First-principles data

compound  system  functional  remark  result
melt-quenched amorphous InGaZnO$_4$ (quench rate 3 K/ps)  O atom (bonded to 1 In, 2 Ga and 1 Zn; 2.77 Å from the defect) at an O vacancy holding one H (charge -1; as H on metal; the missing O was bonded to 3 In; nearest metals In at 1.6 Å, In at 2.1 Å, In at 2.2 Å, Ga at 2.9 Å and Ga at 3.5 Å)  r²SCAN  such values missed their lab check; a learned potential made the glass; metals trap two of the electrons, and in HSE06 such forms are almost never as stable as charge +1  quadrupole coupling C_Q of ¹⁷O 4.90 MHz; field-gradient asymmetry η 0.52
amorphous InGaO_x (In/Ga = 1/1)  O atom (bonded to 2 In and 2 Ga; to 1 In and 2 Ga without the defect; 2.94 Å from the defect) at an O vacancy holding one H (charge +1; as H on metal; the missing O was bonded to 3 In; nearest metals In at 2.0 Å, In at 2.2 Å, In at 2.5 Å, Ga at 3.4 Å and In at 3.4 Å)  HSE06 on r2SCAN geometries  such values missed their lab check; a learned potential made the glass  quadrupole coupling C_Q of ¹⁷O -2.79 MHz